Calculated properties

We ran GGA-PBEsol on a (110) film of InAs (about 9 Å thick, with Sb for the outermost As) and found that its mean distance to the nearest neighbour is 2.650 Å, its height between the outermost atoms is 7.529 Å and its distance from a replaced site to the nearest atom of the rest of the film is 2.763 Å.
When a freestanding sheet of Sn₄SSe₂Te (Pm) (1 monolayer) is calculated with rev-vdW-DF2, the mean distance to the nearest neighbour is 2.750 Å, the height between the outermost atoms is 8.833 Å, the lattice constant a is 4.233 Å and the lattice constant b is 4.543 Å.